Simulation summary

Calculations on CdSbInS4 (I-4) with DFT-PBEsol yield an effective mass of electrons of 0.59 m₀. Calculations on MgAl2SnO6 (R32) (P = 8 GPa) with DFT-PBEsol yield an effective mass of electrons of 0.33 m₀. Calculations on MgCdZn4O6 (Cm) with mBJ yield an effective mass of electrons of 0.36 m₀. With DFT-PBEsol, we obtain for BeCd3Zn3Se7 (R3m) an effective mass of electrons of 0.09 m₀.